DFT results

formula, symmetry, method, total magnetic moment per atom [μB per atom]
Cu2Pd3Se4, P21/c, GGA-PBEsol, 0.00
ZrSnSe4, P2/m, r2SCAN+rVV10, 0.00